Computed values

Within DFT-r2SCAN, Rb2IrCl2F4 (C2/m) is found to have a F 2p electron count per atom (filled states) of 5.6 and a mean energy of the filled fluorine 2p states measured from the valence band edge of -4.33 eV.
C6H14N8O10S (C2/c) was studied in r2SCAN+rVV10, where its C 2p electron count per atom (filled states) equals 1.8, its mean energy of the filled carbon 2p states measured from the valence band edge equals -6.24 eV, its H 1s electron count per atom (filled states) equals 0.4, its mean energy of the filled hydrogen 1s states measured from the valence band edge equals -8.06 eV, its O 2p electron count per atom (filled states) equals 4.8 and its mean energy of the filled oxygen 2p states measured from the valence band edge equals -3.58 eV.
Within r2SCAN+rVV10, CaZn2Sb2 (P-3m1) is found to have a Zn 3d electron count per atom (filled states) of 10, a mean energy of the filled zinc 3d states measured from the valence band edge of -7.86 eV, a Sb 5s electron count per atom (filled states) of 1.8, a mean energy of the filled antimony 5s states measured from the valence band edge of -9.86 eV, a Sb 5p electron count per atom (filled states) of 4.8 and a mean energy of the filled antimony 5p states measured from the valence band edge of -2.92 eV.
Within DFT-r2SCAN, YIrGa4Al (P4/mmm) is found to have an Y 4d electron count per atom (filled states) of 2.5, a DOS-weighted average of E − EF over occupied Y 4d states of -2.95 eV, an Ir 5d electron count per atom (filled states) of 8.1, a DOS-weighted average of E − EF over occupied Ir 5d states of -3.34 eV, a Ga 4s electron count per atom (filled states) of 1.1 and a DOS-weighted average of E − EF over occupied Ga 4s states of -6.87 eV.